Computed values

r2SCAN gives Al<sub>3</sub>Mo<sub>7</sub>N<sub>12</sub> in P312, no. 149 a net magnetic moment μ of 0.00 μB/atom.

r2SCAN gives Ti<sub>3</sub>SnN<sub>2</sub> in P6<sub>3</sub>/mmc, no. 194 a shear modulus G of 101 GPa and a Young's modulus of elasticity of 257 GPa.

r²SCANh predicts that UZr<sub>23</sub>CO<sub>23</sub>N<sub>16</sub> in Pm, no. 6 has a calculated band gap of 2.64 eV.

r²SCAN+rVV10 predicts that Sc<sub>3</sub>CNCl<sub>2</sub> in R3m, no. 160 has a layer exfoliation energy of 17.3 meV/Å^2.

r2SCAN predicts that MgAlBO<sub>4</sub> in P2<sub>1</sub>/m, no. 11 has a calculated band gap of 5.86 eV.

r²SCAN+rVV10 gives CaMgC3 in P21/m a B<sub>0</sub> of 92 GPa.

r²SCAN+rVV10 predicts that Rb<sub>2</sub>RuBr<sub>6</sub> in Fm-3m, no. 225 has a shear modulus G of 10 GPa and a Young's modulus of elasticity of 25 GPa.

r2SCAN gives FeAsP in P212121 a net magnetic moment μ of 0.00 μB/atom.

r²SCAN+rVV10 predicts that marcasite-type OsAs<sub>2</sub> has a volumetric mass density of 11.13 g/cm³, an E<sub>hull</sub> (compound itself excluded from the hull) of -188 meV/atom and an atomisation energy per atom of 5.20 eV per atom. Experimentally, it has a density of 11.191 g/cm³ (loellingite).

r2SCAN predicts that a neutral vacancy on the O sublattice in Th<sub>2</sub>MoO<sub>4</sub>(AsO<sub>4</sub>)<sub>2</sub> in C2/c, no. 15 has a total magnetic moment change ΔM upon vacancy formation of 0.00 Bohr magnetons.

r2SCAN predicts that LaAg3O4 in Pm-3n has a ⟨γ⟩_Wulff of 0.66 J/m², a surface area fraction of the dominant form on the equilibrium crystal shape of 100 %, an equilibrium morphology flatness of 1, an elongation of the equilibrium morphology of 1, a sphericity of the equilibrium crystal shape of 0.95 and an E<sub>f</sub> of a 5 nm nanoparticle of -1.167 eV per atom.

r²SCAN+U predicts that Pb5V3O13 in P-1 has a calculated band gap of 0.68 eV.

r2SCAN predicts that a neutral vacancy on the Pt sublattice in Ta<sub>2</sub>RuPtAlSb in R3m, no. 160 has a total magnetic moment change ΔM upon vacancy formation of 0.00 Bohr magnetons.

RPBE gives Mo3NiGe3Si in R3 (slab: large) a RPBE ΔE<sub>ads</sub>(*H) of -0.15 eV, a RPBE ΔE<sub>ads</sub>(*N) of -0.35 eV and a RPBE adsorption energy of H relative to that of N of 0.20 eV.

r2SCAN gives Rh4CuCd5 in P4/m a volumetric mass density of 10.66 g/cm³, an E<sub>hull</sub> (compound itself excluded from the hull) of 32 meV/atom, an atomisation energy per atom of 3.21 eV per atom and a density of states at the Fermi level of 0.45 per eV per atom.

r²SCAN+rVV10 predicts that Sc<sub>2</sub>TeI<sub>4</sub> in C2/m, no. 12 has an atomic volume of 36.3 Å³ per atom.

r²SCAN+rVV10 gives Sc2CI2 in P-3m1 a net magnetic moment μ of 0.00 μB/atom.

learned potential, on a structure that it relaxed and DFT didn't gives Sc<sub>3</sub>Ga<sub>5</sub>O<sub>12</sub> (100) in P2<sub>1</sub>/m, no. 11 a H adsorption energy from a machine-learned potential (geometry optimized with that potential, not DFT) of 2.30 eV.

the study of doping limits (r²SCAN, against HSE06's band edges) predicts that HfSn<sub>3</sub>O<sub>8</sub> in Cmmm, no. 65 has a p-type pinning energy relative to the VBM of 0.64 eV and an n-type dopability limit below the conduction-band minimum (CBM) of -1.10 eV.

r2SCAN gives HfTi<sub>3</sub>O<sub>8</sub> in C222, no. 21 a calculated band gap of 2.68 eV.

r2SCAN gives Ru<sub>3</sub>Sb in P6<sub>3</sub>/mmc, no. 194 a volumetric mass density of 11.67 g/cm³, an E<sub>hull</sub> (compound itself excluded from the hull) of 336 meV/atom, an atomisation energy per atom of 5.13 eV per atom and a density of states at the Fermi level of 0.97 per eV per atom.

r2SCAN predicts that Fe<sub>9</sub>Ga (001) in P4/m, no. 83 has a surface energy γ of 2.26 J/m².

r²SCAN+rVV10 gives KNd<sub>2</sub>Co<sub>2</sub>Si<sub>2</sub> in P4/nmm, no. 129 (remark: 4f levels left out) a calculated band gap of 0.00 eV.

HSE06 gives Y<sub>15</sub>CdIn<sub>15</sub>SiO<sub>48</sub> in P1, no. 1 a net magnetic moment μ of 0.00 μB/atom.